{"formula": "monoclinic W4SeS7", "sg": "Cm", "xc": "GFN1-xTB (tight binding)", "remark": "doubtful: it includes the strain energy of another functional's geometry", "energy of mixing from WSe2 and WS2 in the P63/mmc structure [meV/atom]": -6.428}